First-principles data

Q: What does ωB97M-V/SMD//B3LYP-D4 with no outer waters give for the [La(C5H7O2)(H2O)7]²⁺ complex in water (tricapped trigonal prismatic, singlet, ligand bound by 2 carbonyl O; ligand, in any protonation state: acetylacetonate)?
A: The lowest Wiberg bond order from La to the ligand's carbonyl O is 0.33, the highest Wiberg bond order from La to the ligand's carbonyl O is 0.36, the lowest Wiberg bond order from La to water is 0.22 and the highest Wiberg bond order from La to water is 0.24.